NaLaNiCuAs2 (P-6m2), 2 + 2 superlattice by GGA-PBEsol → ΔEf -0.64 eV atom⁻¹
TaMoS3Se (Pmc2_1) by HSE (remark: doubtful: it includes the strain energy of another functional's geometry) → ΔEf -0.98 eV atom⁻¹